compound, functional, remark, shortest bond from adsorbate Ir to surface Ir [Å], shortest C–Ir bond length between adsorbate and surface [Å], d_max(Ir-C) within the adsorbate [Å], d_C–C of the adsorbed species [Å], d_max(C-O) within the adsorbate [Å]
Ir(CH2CCH2)(CO)3 adsorbed on Ir(111), rev-vdW-DF2, "some starts fell apart, so it may be short-lived", 2.64, 2.01, 2.20, 1.47, 1.18